Simulation summary

Calculations on N substituting for O, with extra H, close to the interface of amorphous Al2O3 with bixbyite-type In2O3(001) (in bixbyite In2O3, 7.2 Å from interface 1) with HISS (remark: one site in one model; not checked against measurements) yield a detachment energy of hydrogen as a free atom, with the charge state staying at 0 of 4.32 eV, an Eb vs. free H atom (EF = Ev + Eg/2 in bixbyite In2O3, > 0 if bound) of 3.72 eV and an E_bind(H) (isolated-atom reference, exothermic positive, EF = E_CBM of bixbyite In2O3) of 3.31 eV. Calculations on the aqueous cleavage of the Si-H bond of Si(NH2)3-H (a cluster model of hydrogen-rich nitride or polysilazane) by OH⁻ (explicit solvation by 3 further H2O, 1 mol dm⁻³ etchant, by an associative mechanism) with r2SCAN-D4/SMD//B3LYP-D4 (remark: this method missed its lab check; the change with temperature is unreliable) yield a log10 of the Eyring rate constant per bond (s⁻¹) at 80 °C and 1 M etchant of 3.0. With HSE06-D3(BJ)//r2SCAN+rVV10, we obtain for the reaction H* + H* → H2(g) (recombinative desorption; both atoms leave one Ge atom) with both atoms from the first of two neighbouring top atoms that aren't dimerised (GeH-H and SnH-H) on H-terminated Ge(001)-(2×1) (2.56 nm² supercell) (remark: not checked against measurements; includes a rearrangement after desorption) a desorption energy of the gaseous product of -0.15 eV. With PBEsol ΔSCF on r2SCAN+rVV10 geometries, we obtain for a surface N atom (bonded to H and 2 Si; donating an H bond to N; 1.5 Å below the surface's top heavy atom; one of 9 alike) of β-Si3N4 (0001) with surface densities of 6.0 nm⁻² for NH2 and 6.0 nm⁻² for NH (remark: its lab check passed, but had no case like this) a N 1s binding energy (referenced to the vacuum level, calibrated to one measured line) of 401.04 eV and a N 1s chemical shift referenced to the substrate's own N 1s line of 0.48 eV. Calculations on a random distribution of B on the Si sublattice of orthorhombic titanium disilicide (Fddd, No. 70) (defect-to-lattice-site ratio 2.9:100, corresponding to 4% of the silicon positions) with LDA on PBEsol geometries yield a N(EF) of 0.40 states/(eV atom). Calculations on the N(O) defect in sinoite (disilicon dinitride oxide) (charge 0, spin 1/2, about Cs symmetry, nucleus: N with 3 Si at 1.72 Å, 2.65 Å from the atom with the most spin, mean of 2 alike) with DD-PBE0 on HSE06 geometries yield an isotropic part of the nitrogen-14 hyperfine tensor of 8.74 MHz, a nitrogen-14 anisotropic hyperfine parameter (A∥ − a)/2 of 2.75 MHz, a CQ(¹⁴N) of -1.97 MHz and an atomic spin population (Voronoi partitioning) of 0.047 electrons. With r2SCAN+rVV10, we obtain for N on S's site beside N on S's site in the same plane in free-standing monolayer 2H-MoS2 (remark: not checked against measurements) a binding energy for neutral defects (positive = bound) of 0.20 eV. With ωB97M(2)//PBE0-D3(BJ), we obtain for the gas-phase reaction GaH2(OEt) → GaH3 + MeCHO (remark: not checked against measurements) a ΔH_298K for the reaction of 128.8 kJ mol⁻¹. Calculations on fluorine displaced off-center from the aluminum lattice site in tetragonal zirconium trialuminide (I4/mmm, No. 139) (Al on 4e sites, Al3Zr prototype (D0_23)) with RPBE + defect scattering theory (remark: not checked against measurements) yield a direction-averaged residual resistivity per atomic percent in the dilute limit of 32.6 μΩ cm per at.%. With r2SCAN + transition-state theory with r2SCAN vibrations, we obtain for trigonal Al3Pd2 (P-3m1, No. 164) (0.2 at.% Al-rich) (remark: this method missed its lab check on diffusion in compounds; a lower path may exist) an Arrhenius activation energy of the basal-plane mass-transport diffusion coefficient of complete formula units (not a tracer coefficient) at 300 °C of 3.00 eV, a log10 D of whole formula units (D in cm²/s, net transport, not tracer) at 100 °C, perpendicular to the c axis of -37.8, a log10 D of whole formula units (D in cm²/s, net transport, not tracer) at 300 °C, perpendicular to the c axis of -25.3, a log10 D of whole formula units (D in cm²/s, net transport, not tracer) at 400 °C, perpendicular to the c axis of -21.3, a D0 for net transport of whole formula units (not tracer), ⟂ c of 10 cm²/s and a basal-plane activation volume for net diffusive transport of whole formula units (not tracer diffusion) of -0.05 atomic volumes. With ωB97M-V//ωB97X-D3(BJ), we obtain for the electron-induced heterolysis TiCl(OH)3 → TiCl(OH)2⁺ + OH⁻ in the gas phase (remark: not checked against measurements) an Eth (thermochemical, 0 K) of 10.67 eV. With DFT (r2SCAN), we obtain for the Ni(i) defect in 4H-silicon carbide (μ_tot(q = +2) = 2 μB, μ_tot(q = +1) = 1 μB, q = +1 in a metastable atomic configuration) (remark: such values missed their lab check) a Franck–Condon shift dFC in charge state +2, from the geometry of charge state +1 of 0.57 eV, an electron–phonon coupling strength (Huang–Rhys factor) in charge state +2, from the geometry of charge state +1 of 19, an effective phonon frequency ħΩ for charge state +2 in the +2/+1 configuration coordinate diagram of 27 meV, a Franck–Condon shift dFC in charge state +1, from the geometry of charge state +2 of 0.48 eV, an electron–phonon coupling strength (Huang–Rhys factor) in charge state +1, from the geometry of charge state +2 of 21 and an effective phonon frequency ħΩ for charge state +1 in the +2/+1 configuration coordinate diagram of 20 meV. With HSE06 on r2SCAN+rVV10 geometries, we obtain for tin-doped ZrO2 in the polar Pca2_1 phase, Sn on 3.12% of cation sites (fully relaxed, one Zr31SnO64 SQS, lowest unconstrained polarization switching pathway found for 32 f.u.) (remark: not checked against measurements) a polarisation switching barrier of 36.4 meV per formula unit. Calculations on the V(Ge) defect in argutite (germania) (charge 0, spin 1, about Cs symmetry, nucleus: O with 2 Ge at 1.78 Å, 2.21 Å from the atom with the most spin, mean of 2 alike) with hybrid DFT (HSE06) (remark: a lower, rearranged state exists; the state is in doubt; the ground state is unsure) yield a smallest-magnitude principal value of the ¹⁷O hyperfine tensor of -20.0 MHz, a ¹⁷O A-tensor eigenvalue of intermediate magnitude of -21.1 MHz, a largest-magnitude principal value of the ¹⁷O hyperfine tensor of -40.8 MHz and a core-polarisation term of the isotropic ¹⁷O HFCC of 5.49 MHz. With r2SCAN+rVV10, we obtain for Pd adatom on free-standing 1L 1H-MoSe2 with a MoSe6 nanopore (one Mo and all six Se bonded to it absent) (relaxed adsorbed position, 74 atoms per periodic cell of the sheet) a highest occupied molecular orbital (HOMO) energy with respect to the vacuum on the atom's side of the sheet of -5.37 eV and a LUMO energy relative to the vacuum level on the atom's side of -5.06 eV. With r2SCAN with semicore states, we obtain for an O atom (bonded to 2 In and 1 Zn at 1.97 to 2.08 Å) in a-InGaZnO4 (cooling rate 270 K/ps) (pristine structure from quench run 1) (remark: such values missed their lab check; a learned potential made the glass) a ¹⁷O quadrupolar coupling constant C_Q of 5.69 MHz. With ωB97X-D3(BJ), we obtain for the transition state of the gas-phase reaction Hf(CH3O)3Cp + Si(OH)(CH3)(OSiH3)2 → Hf(OSi(CH3)(OSiH3)2)(CH3O)3 + CpH (singlet path; second reactant: a molecular model of a silanol beside a methyl; surface modeled: a low-k organosilicate) (remark: another of the model's groups binds in the highest saddle, which may lie too low) an interatomic distance R(H-C) of the incipient bond of 1.39 angstrom and a Mayer bond order between the bond-forming H and C atoms of 0.51. With HSE06 at r2SCAN's lattice, we obtain for a H(i)-V(O) pair in monoclinic hafnia (charge +1, at a 3-fold site of O, C1 symmetry, local vibrational mode: the 2nd highest of 2) (remark: the H fills the vacancy) a harmonic vibrational frequency of 1113 cm-1. With HSE06 on r2SCAN geometries, we obtain for an O atom (neighbours Ga at 1.88 Å (which has 5 O), In at 2.09 Å (4 O), In at 2.11 Å (6 O); 3.06 Å from the defect) at an O vacancy (charge +1; the missing O was bonded to 3 In and 1 Zn; nearest metals In at 2.2 Å, In at 2.3 Å, Zn at 2.6 Å, In at 2.6 Å and Ga at 3.3 Å) in amorphous mixed oxide of indium, gallium and zinc in the atomic proportions 4:1:1 (remark: not checked against measurements; a learned potential made the glass; it may ionize in a larger cell; this form is never the stable one in HSE06) a ¹⁷O a_iso of -54.4 MHz, a ¹⁷O hyperfine principal value (smallest in magnitude) of -46.8 MHz, a ¹⁷O hyperfine tensor eigenvalue of second-largest magnitude of -47.2 MHz and a largest-magnitude principal value of the ¹⁷O hyperfine tensor of -69.1 MHz. Calculations on CH3C(CH2)CH3(ads) → CH3C(CH2)CH2(ads) + H(ads) on the Mo(321) surface with r2SCAN+rVV10//rev-vdW-DF2 (remark: the same calculation in rev-vdW-DF2 missed its lab check) yield an activation energy from the adsorbed reactant of 0.27 eV and a transition-state energy referenced to the vapour-phase reactant of -1.68 eV. Calculations on polar orthorhombic (Pca21) ZrO2 with Al on 9.38% of the cation sites and V on 9.38% of the cation sites (stress-free, one quasi-random Zr26Al3V3O64 cell) with r2SCAN+rVV10 (remark: the polar phase is strongly distorted) yield an ECN(O) of 2.8 and an average bond length lav of O of 2.049 angstrom. Calculations on thermal ALD of Al3Sc on Al/Sc-terminated Al3Sc(111) from Sc(acac)3, then Al(CH3CH(CH2)CH3)3 (doses: 10 Pa for 2 s then 100 Pa for 10 s, with 5 s purges, acac: acetylacetonate) with a mean-field microkinetic model on optB88-vdW//rev-vdW-DF2 (worse than guessing on published processes) (remark: this model missed its lab check; the model has no sink for the precursor's carbon, so any that stays limits growth; the cycles deposit an excess of the co-reactant's metal, with solid C favoured; the co-reactant alone keeps depositing its own metal) yield a net growth per cycle of aluminum at a deposition temperature of 200 °C of 140 atoms/nm², a net growth per cycle of scandium at a deposition temperature of 200 °C of 0.00 atoms/nm², a net growth per cycle of aluminum at a deposition temperature of 300 °C of 26000 atoms/nm², a net growth per cycle of scandium at a deposition temperature of 300 °C of 0.0064 atoms/nm², a net growth per cycle of aluminum at a deposition temperature of 400 °C of 130000 atoms/nm² and a net growth per cycle of scandium at a deposition temperature of 400 °C of 0.00 atoms/nm². With DFT (r2SCAN), we obtain for C on O's site next to F on O's site in β-Ga2O3 (C2/m) (charge +1, on the O site with 3 Ga at 1.84 to 1.94 Å) (remark: such values missed their lab check, which had only other elements) a Ga 2p initial-state CLS (binding-energy scale, perfect-crystal reference) of one atom at a distance of 1.4 Å from the defect centre of 0.51 eV, a Ga 2p initial-state CLS (binding-energy scale, perfect-crystal reference) of one atom at a distance of 2.2 Å from the defect centre of 0.07 eV, a Ga 2p initial-state CLS (binding-energy scale, perfect-crystal reference) of one atom at a distance of 2.6 Å from the defect centre of 0.57 eV, a Ga 2p initial-state CLS (binding-energy scale, perfect-crystal reference) of one atom at a distance of 2.8 Å from the defect centre of 0.91 eV, a Ga 2p initial-state CLS (binding-energy scale, perfect-crystal reference) of one atom at a distance of 3.1 Å from the defect centre of 0.00 eV and a Ga 2p initial-state CLS (binding-energy scale, perfect-crystal reference) of one atom at a distance of 3.3 Å from the defect centre of 0.77 eV. Calculations on wurtzite AlN with Zn on 4.17% of the cation sites and V on 2.08% of the cation sites (stress-free, one quasi-random Al45Zn2VN48 cell) with DFT (PBEsol) yield a static dielectric constant in the c-plane, strain-clamped of 8.85 and an εzz (static, z ∥ c) at constant strain of 10.70. With harmonic transition-state theory on r2SCAN+rVV10//rev-vdW-DF2, we obtain for the reaction of adsorbed NH3 with adsorbed Cl to form adsorbed NH2 and adsorbed HCl on the Si-terminated (10-12) facet of NbSi2 (remark: the same calculation in rev-vdW-DF2 missed its lab check on barriers) a log10 of the forward rate coefficient in s⁻¹ per surface site at 200 °C, for unit coverages of the reactants of -0.9, a log10 of the forward rate coefficient in s⁻¹ per surface site at 300 °C, for unit coverages of the reactants of 1.6, a log10 of the forward rate coefficient in s⁻¹ per surface site at 400 °C, for unit coverages of the reactants of 3.3 and a log10 of the reverse rate coefficient in s⁻¹ per surface site at 300 °C, for unit coverages of the reacting species of 7.3. Calculations on an unsupported (100) nanosheet of 8 cation layers taken from cubic rock-salt MgO (Fm-3m) (both faces substituted, each with 2 × (NH instead of O) per 35 Å², 2×2 cell) with r2SCAN+rVV10 (remark: the same calculation in HSE06 missed its lab check; sensitive to the arrangement of H; the k-mesh can miss a band edge) yield a depth of the bulk valence band maximum below the average of the two surface vacuum levels of 5.20 eV. With hybrid DFT (HSE06), we obtain for an O vacancy (charge +1; the missing O was bonded to 3 Ga; nearest metals Ga at 1.8 Å, Ga at 1.8 Å, Ga at 2.0 Å, Ga at 3.3 Å and Ga at 3.5 Å) in indium gallium oxide (amorphous, 1 In per 5 Ga) (remark: not checked against measurements; a learned potential made the glass) a relative energy referenced to the average of the two adjacent charge states (if positive, not stable at any Fermi level) of 0.64 eV. With r2SCAN + T-matrix and Boltzmann transport, we obtain for the Re(Al) defect in wurtzite aluminum nitride (1 × 10^20 defects per cm^3, each with charge +2 and 2 unpaired electrons, no scattering by free carriers, mean over crystal directions) (remark: this method missed its lab check on dopants that give free carriers; the defect's scattering is probably a little low; leaves out scattering by the defect's spin or reorientation) a kL (T = 300 K, boundary scattering length 20 nm) of 27.2 W/(m·K), a kL (T = 300 K, boundary scattering length 100 nm) of 52.2 W/(m·K) and a kL (T = 300 K, boundary scattering length 1000 nm) of 73.4 W/(m·K). With PBE0-D3(BJ)//ωB97X-D3(BJ), we obtain for gaseous W(O)Me (name: methyloxotungsten) (remark: the doublet is spin-contaminated, so the true gap may differ much) a relative electronic energy of the doublet state (quartet = 0) of 0.28 eV. With r2SCAN ΔSCF on r2SCAN+rVV10 geometries, we obtain for a Mo atom (in ClMoO2; bonded to 2 O and Cl, and to Ge of the surface) of reacted MoO2Cl2 (split into ClMoO2 (on Ge and Si) and Cl (on Si)) on (100)-oriented Si0.5Ge0.5 with a bare surface (tilted dimers, p(2×2) superstructure) (coverage 0.82 × 10¹⁴ cm⁻²) (remark: not checked against measurements; one random arrangement of the alloy; other products may be lower; less sure for a transition metal in a compound) an initial-state Mo 3d5/2 binding-energy shift vs. Mo bound to 2 O and 2 Cl in MoO2Cl2(g) of -0.92 eV. With DD-PBE0 on HSE06 geometries, we obtain for the As(i) defect in diamond cubic silicon (Fd-3m, No. 227) (charge 0, spin 1/2, about Cs symmetry, nucleus: Si with 4 Si at 2.31 to 2.36 Å, 3.77 Å from the atom with the most spin, mean of 2 alike) (remark: the isotropic part lacks core polarization) an isotropic part of the ²⁹Si hyperfine tensor of -37.2 MHz and an anisotropic HF interaction constant b for ²⁹Si (defined by A∥ = a + 2b) of -1.89 MHz. Calculations on PF2O(ads) → PF2(ads) + O(ads) on the Co(0001) surface with r2SCAN+rVV10//rev-vdW-DF2 (remark: the same calculation in rev-vdW-DF2 missed its lab check) yield an activation energy from the adsorbed reactant of 1.26 eV.